Computed values

compound & symmetry & method & result \\
\hline
RbHI2 & I4/mcm & EV93 & direction-averaged optical dielectric constant 3.177; static refractive index n(0) averaged over directions 1.782; birefringence Δn (n_e − n_o) -0.265 \\
Fe2InB2 & Cmmm & mTASK & density of states within about 0.4 eV of the Fermi energy 0.373 states/eV per atom; highest spin magnetic moment among all atomic sites 2.103 μ_B \\